DFT results

N-incorporated SiO2 on the polar surfaces of 4H-SiC, Si atom (bonded to 3 O at 1.64 to 1.65 Å and 1 Si at 2.48 Å; 1.4 Å from the defect's centre; 5.4 Å into the amorphous SiO2 from the interface at the C face (000-1) of 4H-SiC) at an O vacancy (charge 0; 4.3 Å into the amorphous SiO2 from the interface at the C face (000-1) of 4H-SiC) in a stack
functional: DFT-HSE06
remark: one small model of the interface
net charge on Si from ground-state IAO population analysis: 1.39 e

Si4O5N2 on (001) silicon, Si atom (bonded to 2 N at 1.80 to 1.88 Å and 2 Si at 2.40 to 2.51 Å; 1.6 Å from the defect's centre; 1.5 Å into the amorphous Si4O5N2 from the interface) at an N vacancy (charge 0; spin moment 1 μB; 1.6 Å into the amorphous Si4O5N2 from the interface) in a stack
functional: DFT-HSE06
remark: one small model of the interface; the carrier is trapped on other atoms nearby
net charge on Si from ground-state IAO population analysis: 0.72 e

SiO2 on (1-100) GaN, Si atom (bonded to 2 O at 1.60 to 1.61 Å, 1 N at 1.84 Å and 1 Si at 2.48 Å; 1.5 Å from the defect's centre; 0.9 Å into the amorphous SiO2 from the interface) at an O vacancy (charge 0; 1.4 Å into the amorphous SiO2 from the interface) in a stack
functional: DFT-HSE06
remark: one small model of the interface
net charge on Si from ground-state IAO population analysis: 1.34 e

amorphous InGaZnO4 capped with amorphous SiO2 (model no. 2), Si atom (bonded to 4 O at 1.62 to 1.65 Å; 2.8 Å from the defect's centre; 1.1 Å into the amorphous SiO2 from the interface) at an O vacancy with added H (charge +1; 1.0 Å into the amorphous InGaZnO4 from the interface) in a stack
functional: DFT-HSE06
remark: one small model of the interface; includes a wider rearrangement of the stack
net charge on Si from ground-state IAO population analysis: 1.78 e

a-HfO2/a-SiO2 stack, Si atom (bonded to 1 H at 1.47 Å and 3 O at 1.60 to 1.64 Å; bonded to the added H; 1.3 Å into the amorphous SiO2 from the interface) at an O vacancy with added 2 H (charge 0; 0.6 Å into the amorphous HfO2 from the interface) in a stack
functional: DFT-HSE06
remark: one small model of the interface; includes a wider rearrangement of the stack
net charge on Si from ground-state IAO population analysis: 1.58 e

SiO2 on (110) silicon, Si atom (bonded to 3 O at 1.62 to 1.63 Å and 1 Si at 2.55 Å; 1.3 Å from the defect's centre; 5.3 Å into the amorphous SiO2 from the other interface) at an O vacancy (charge 0; 5.5 Å into the amorphous SiO2 from the interface) in a stack
functional: DFT-HSE06
remark: one small model of the interface
net charge on Si from ground-state IAO population analysis: 1.43 e

Si2N2O on (001) silicon, Si atom (bonded to 1 F at 1.57 Å, 1 O at 1.66 Å and 2 N at 1.69 to 1.74 Å; bonded to the added F; 3.4 Å into the amorphous Si2N2O from the interface) at a Si dangling bond (backed by two N and one O) with added F (charge 0; 3.2 Å into the amorphous Si2N2O from the interface) in a stack
functional: DFT-HSE06
remark: one small model of the interface
net charge on Si from ground-state IAO population analysis: 1.72 e

pseudomorphic Si0.5Ge0.5/Si(001), Si atom (bonded to 1 H at 1.65 Å, 3 Si at 2.32 to 2.34 Å and 1 Ge at 2.58 Å; bonded to the added H; 6.6 Å into the Si0.5Ge0.5 from the interface) at interstitial H (charge -1; 7.5 Å into the Si0.5Ge0.5 from the interface) in a stack
functional: DFT-HSE06
remark: one small model of the interface
net charge on Si from ground-state IAO population analysis: 0.09 e

SiO2/Si0.5Ge0.5(001) strained to Si, Si atom (bonded to 3 O at 1.62 to 1.66 Å and 1 Si at 2.47 Å; 1.3 Å from the defect's centre; 5.6 Å into the amorphous SiO2 from the interface) at an O vacancy (charge 0; 5.6 Å into the amorphous SiO2 from the interface) in a stack
functional: DFT-HSE06
remark: one small model of the interface; the alloy is an ordered stand-in
net charge on Si from ground-state IAO population analysis: 1.42 e